Simulation summary

Formula; Case; Method; Remark; Result
amorphous InGaZnO4 with 6.9 OH per nm²; band of the O-H stretch of hydrogen-bonded OH bonded to two Zn (one mode per cell) at the reacting site after the step O-H* + O-WF5* → (O)2WF4* + HF (earlier: WF6 binds at O-H and loses F as HF), 1.2 nm² cell; r2SCAN+rVV10; "not checked against measurements; one small patch, and a learned potential made the glass; the product may have lower forms"; infrared intensity (per cell, field normal to the surface) 100 km/mol
α-cristobalite SiO2(101) with 4.9 single silanols per nm²; band of the antisymmetric deformation of CH3 bonded to Hf (2 modes per cell) at the reacting site after the step O-H* + Hf(MeCp)2Me(OMe) → O-Hf(MeCp)2Me* + MeOH, 1.6 nm² cell; PBEsol; "not checked against measurements; the product may have lower forms"; infrared intensity (per cell, field normal to the surface) 3.6 km/mol
hydroxylated alpha-Al2O3 (0001) carrying 15.3 × 10¹⁴ bridging OH/cm²; "band of the antisymmetric Si-C stretch of CH3 bonded to Si (mixed with the Al-O stretch of OH bonded to two Al; rock of CH3 bonded to Si; 2 modes per cell) at the reacting site before the step O-SiMe3* + AlMe3 → O-AlMe2* + SiMe4 (earlier: SiMe3(NMe2) binds at O-H and loses NMe2 as HNMe2), 1.4 nm² cell"; rev-vdW-DF2; not checked against measurements; infrared intensity (per cell, field normal to the surface) 7.1 km/mol
Si(100)-(2×1) surface made up of H–Si–Si–OH dimers with all OH groups on one side of the row; band of the Si-O stretch of OH bonded to Hf and Si (one mode per cell) at the reacting site before the step O-H* + O-HfCl3* → (O)2HfCl2* + HCl (earlier: HfCl4 binds at O-H and loses Cl as HCl), 1.2 nm² cell; rev-vdW-DF2; not checked against measurements; infrared intensity (per cell, field normal to the surface) 29 km/mol
(0001) surface of β-Si3N4 bearing 6.0 NH2 and 6.0 NH per square nanometer; band of the O-C stretch of CH3 bonded to O (2 modes per cell) at the reacting site after the step N-H* + SiPh(OMe)3 → N-SiPh(OMe)2* + MeOH, 1.5 nm² cell; PBEsol; "not checked against measurements; the product may have lower forms; rough, from few k-points"; infrared intensity (per cell, summed over both in-plane directions) 410 km/mol
bare Ru(0001); "band of the antisymmetric Ru-C stretch of CH bonded to two C and two Ru (mixed with the antisymmetric Ru-C stretch of CH bonded to two C and Ru; one mode per cell) at the reacting site after the step RuCp2 → C10H9Ru* + H* (RuCp2 dissociates at a C-H bond of a ring), 1.0 nm² cell"; rev-vdW-DF2; "not checked against measurements; the product may have lower forms"; infrared intensity (per cell, field normal to the surface) 0.1 km/mol
HfO2(-111) (monoclinic, hydroxylated, terminal OH 2.3/nm², bridging OH 2.3/nm²); "band of the C-H stretch of CH2 bonded to C and Ga (mixed with the C-H stretch of CH3 bonded to C; the higher in wavenumber of 2 such; one mode per cell) at the reacting site after the step O-H* + GaEt3 → O-GaEt2* + C2H6, 1.3 nm² cell"; PBEsol; "not checked against measurements; the product may have lower forms; rough, from few k-points"; infrared intensity (per cell, summed over both in-plane directions) 15 km/mol
AlN(10-10) with OH and H coadsorbed one per site on all first-layer Al and N atoms respectively; "band of the Si-O stretch of O bonded to Al and Si (mixed with the Al-O stretch of O bonded to Al and Si; one mode per cell) at the reacting site after the step O-H* + SiMe3(NMe2) → O-SiMe3* + HNMe2, 0.9 nm² cell"; rev-vdW-DF2; "not checked against measurements; the product may have lower forms"; infrared intensity (per cell, field normal to the surface) 230 km/mol